scalar-relativistic r2SCAN run on free pair of neutral copper and tungsten atoms, lowest state found, head-on (180° c.m. scattering), c.m. energies (remark: not checked against measurements; lacks spin-orbit coupling, which matters here) finished: minimum approach distance at an energy of 1 eV = 1.823 angstrom, minimum approach distance at an energy of 3 eV = 1.722 angstrom, minimum approach distance at an energy of 10 eV = 1.537 angstrom, minimum approach distance at an energy of 30 eV = 1.323 angstrom, minimum approach distance at an energy of 100 eV = 1.077 angstrom